orthorhombic NbPb₂AlO₆ (space group Pmm2, orthorhombic) by SevenNet-0+D3(BJ) (machine-learned potential) -> bulk modulus B 136 GPa